Simulation summary

Task: estimate the ωB97M-V//r2SCAN+rVV10 result for HfCp2Me2 adsorbed on α-cristobalite SiO2(101) with 4.9 single silanols per nm² (coverage 0.61 per nm², intact) (remark: the same calculation in r2SCAN+rVV10 missed its lab check).
Answer: ΔE_ads (negative means binding) -0.92 eV